{"compound": "bare tungsten(110)", "system": "reaction MoCl5 → MoCl4* + Cl* at a full inhibitor layer of methanesulfonic acid (bound by MeSO3H → CH3SO3* + ½ H2; 6.1 per nm²), 1.48 nm² supercell, gas pressure 10 Pa", "method": "transition-state theory on r2SCAN+rVV10", "remark": "not checked against measurements; each molecule is taken to wait as the bound ion; from a constrained structure, not a true saddle; the adsorbed precursor is ionized, so this holds only at about one per cell; with estimated vibrations", "log10 of the prefactor of the reaction from the adsorbed state in s⁻¹ (400 °C)": 11.4, "log10 of the rate constant of the reaction from the adsorbed state in s⁻¹ (400 °C)": -22.4}
{"compound": "amorphous Al2O3 film surface with an areal OH density of 7.2/nm²", "system": "reaction O-H* + MoF6 → O-MoF5* + HF at a full inhibitor layer of butylphosphonic acid (bound by BuPO3H2 + OH* → PC4H10O3* + H2O; 5.4 per nm²), 1.11 nm² supercell, gas pressure 10 Pa", "method": "transition-state theory on r2SCAN+rVV10", "remark": "not checked against measurements; from a constrained structure, not a true saddle; one patch of a glass that a learned potential made; the reference layer relaxed to a lower form; the slab has a lower form; with estimated vibrations", "log10 of the prefactor of the reaction from the adsorbed state in s⁻¹ (400 °C)": 10.3, "log10 of the rate constant of the reaction from the adsorbed state in s⁻¹ (400 °C)": -25.7}
{"compound": "bare Ru(0001)", "system": "reaction BuPO3H2 → C4H10O3P* + H* (by C-H scission; BuPO3H2 = butylphosphonic acid), 1.01 nm² cell, gas at 10 Pa", "method": "transition-state theory on r2SCAN+rVV10", "remark": "this method missed its lab check on sticking probabilities; crowded by its periodic images; with estimated vibrations", "log10 of the prefactor of the reaction from the adsorbed state in s⁻¹ (250 °C)": 12.6, "log10 of the rate constant of the reaction from the adsorbed state in s⁻¹ (250 °C)": 8.2}
{"compound": "amorphous HfO2 film surface with an areal OH density of 6.7/nm²", "system": "reaction HfCl4 → HfCl3* + Cl* at a full inhibitor layer of trimethoxy(phenyl)silane (bound by SiPh(OMe)3 + H* → SiC8H11O2* + CH4O; 2.5 per nm²), 1.19 nm² supercell, gas pressure 10 Pa", "method": "transition-state theory on r2SCAN+rVV10", "remark": "not checked against measurements; an unconfirmed saddle; one patch of a glass that a learned potential made; with estimated vibrations", "log10 of the prefactor of the reaction from the adsorbed state in s⁻¹ (250 °C)": 13.2, "log10 of the rate constant of the reaction from the adsorbed state in s⁻¹ (250 °C)": -6.5}